Crystal; Space group; Case; Method; Result
monoclinic SrAg₃Sb₂ (strontium silver antimonide); C2/m, No. 12; -; r2SCAN meta-GGA; "density 7.29 g/cm³; energy above competing phases 33 meV/atom; cohesive energy 2.99 eV/atom; states at Fermi level 0.25 per eV per atom"
orthorhombic NiRhGe (nickel rhodium germanide); Pnma, No. 62; (101) slab, non-spin-polarized; r2SCAN meta-GGA; work function 4.83 eV